crystal  space group  system  theory  remark  result  measured
Hf10AuSn7  P-31m, #162  197Au Mössbauer effect  DFT-r2SCAN  -  Au quadrupole splitting -0.67 mm/s; electric field gradient Vzz at Au -6.35 ×10²¹ V/m²; η of the EFG at Au 0.00  -
Zn2Sn2Sb3As  C2, #5  -  r2SCAN+rVV10  -  Sb a-axis RMS displacement at 298 K 0.106 Å; b-axis RMS displacement of Sb at 298 K 0.106 Å; Sb c-axis RMS displacement at 298 K 0.105 Å; As a-axis RMS displacement at 298 K 0.103 Å; b-axis RMS displacement of As at 298 K 0.104 Å; As c-axis RMS displacement at 298 K 0.104 Å  -
V2RuPt  C2/m, #12  -  DFT-r2SCAN  -  η of the EFG at Ru 0.33  -
BaLaCo4As4  P4/mmm  -  r2SCAN + SOC  -  magnetocrystalline anisotropy energy per unit volume -0.71 MJ/m³; magnetic anisotropy energy (MAE) -0.21 meV per magnetic atom  -
theta-CuAl2  -  dilute-limit Y incorporation  DFT-r2SCAN  it replaces Al  strongest solute–vacancy binding energy among neighboring sites 1.41 eV  -
Mg3Ir3Cu2B  P-62m, #189  193Ir Mössbauer effect  DFT-r2SCAN  -  Ir quadrupole splitting 1.71 mm/s; electric field gradient Vzz at Ir 10.3 ×10²¹ V/m²; η of the EFG at Ir 0.68  -
WO3  Pbcn, #60  Sb_W, in the growth that favours it most  r2SCAN with HSE06 band edges  -  defect formation energy at the valence band maximum (q = 0) 2.20 eV; defect formation energy at the valence band maximum (q = -1) 3.03 eV  -
BaMnC  P4/nmm, #129  -  r2SCAN+rVV10  -  average Bader volume of Ba 36.0 Å^3; average Bader volume of Mn 9.9 Å^3; average Bader volume of C 15.3 Å^3  -
CoRuS4  P21/c, #14  -  r2SCAN + SOC  -  orbital magnetic moment of cobalt with spins along [2 0 −3] 0.051 μ_B; orbital magnetic moment of ruthenium with spins along [2 0 −3] 0.001 μ_B; Co orbital moment for magnetization along the b axis 0.027 μ_B; Ru orbital moment for magnetization along the b axis 0.006 μ_B  -
AgCuAl2Se4  I-42m  -  DFT-r2SCAN  signs depend on the cell's orientation  Pockels tensor component r63 (electronic part) -0.42 pm/V; Pockels tensor component r41 (electronic part) -0.40 pm/V  -
α-SnO  P4/nmm, #129  Y_Sn–Y_Sn pair  DFT-HSE06  -  metastable (+/2+) charge transition level below the CBM 0.20 eV; metastable (0/+) charge transition level below the CBM 0.34 eV  -
Li3CuFe3O8  R-3m, #166  -  DFT-HSE06  -  highest Fe on-site moment magnitude within atom-centered spheres 4.16 μ_B; highest Cu on-site moment magnitude within atom-centered spheres 0.47 μ_B; highest O on-site moment magnitude within atom-centered spheres 0.37 μ_B  -
SnSb2Te4  R-3m, #166  electrons in the conduction band  r2SCAN + SOC  The undoped crystal's own electrons and holes change the coefficient by 10 μV/K or more up to 10¹⁸ per cm³ at 300 K, up to 10¹⁹ at 600 K and up to 10²⁰ at 900 K, and the second set's often at heavier doping and lower temperature too. Those values, of which some even have their sign reversed, hang on the gap, and on giving electrons and holes the same relaxation time. r2SCAN usually makes a gap too narrow. HSE06 gives these bands a gap of 0.12 eV  maximum power factor per unit relaxation time (PF/τ) for Seebeck magnitudes ≥ 100 μV/K at room temperature 3.6 ×10¹⁰ W/(m K² s)  -
β-Li3TaO4  C2/c  Mn on Li's site, site 8f at 0.18 0.38 0.36, in the growth that favours it most  r2SCAN with HSE06 band edges  -  defect formation enthalpy with the Fermi energy at midgap -0.34 eV  -
Th3Pt  Cmcm  -  DFT-r2SCAN  -  electric field gradient Vzz at Pt 29.5 ×10²¹ V/m²; η of the EFG at Pt 0.28  -
film of Bi2GeO5(100) [Cmc21] on hafnium triselenide (001) [P21/m]  -  -  r2SCAN+rVV10 with HSE06 band edges  this method missed its lab check  barrier height for electrons going from HfSe3 to Bi2GeO5 0.45 eV  -
W3O8  Cmmm, #65  -  DFT-r2SCAN  -  paramagnetic Curie–Weiss temperature 9.5 K  -
SrZrSi2O7  C2, #5  -  DFT-r2SCAN  -  Sr a-axis RMS displacement at 298 K 0.090 Å; b-axis RMS displacement of Sr at 298 K 0.072 Å; Sr c-axis RMS displacement at 298 K 0.129 Å; Zr a-axis RMS displacement at 298 K 0.059 Å; b-axis RMS displacement of Zr at 298 K 0.060 Å; Zr c-axis RMS displacement at 298 K 0.062 Å  -
Hf3SiO8  I-42m, #121  Mn_Hf, site 4d at 0 0.5 0.25  r2SCAN with HSE06 band edges  -  (+/2+) charge transition level above the VBM 0.54 eV; (+/2+) charge transition level below the CBM 5.77 eV; (0/+) charge transition level above the VBM 0.85 eV; (0/+) charge transition level below the CBM 5.47 eV; (−/0) charge transition level above the VBM 2.34 eV; (−/0) charge transition level below the CBM 3.97 eV  -
SrYAgTe2S  Cmcm, #63  -  HSE06 + SOC  -  intrinsic electrical conductivity in the a direction divided by the relaxation time at 600 K 8.8e-06 ×10¹⁸ per Ω m s; undoped conductivity σ along lattice vector b divided by scattering time τ at 600 K 5.3e-06 ×10¹⁸ per Ω m s; undoped electrical conductivity over relaxation time along the c axis at 600 K 1.9e-06 ×10¹⁸ per Ω m s  -
Ag5SbS4  Cmc21, #36  on the r2SCAN structure  G0W0@HSE06  -  computed electronic band gap 1.86 eV  band gap 1.6 eV (stephanite)
Rb3NaIr2O8  C2/m  -  DFT-r2SCAN  -  magnitude of e²qQ/h at the Ir site 233 MHz; maximum iridium nuclear quadrupole resonance (NQR) frequency 125 MHz  -
copper niobium selenide (110) [P-43m] grown on rubidium oxide (110) [Fm-3m]  -  -  r2SCAN+rVV10  -  interface dipole (ID) 2.66 eV  -
ZrNb3Fe8  R3m, #160  -  r2SCAN + SOC  -  Zr orbital moment for magnetization along the c axis -0.015 μ_B; orbital moment of Zr for a-axis magnetisation -0.015 μ_B  -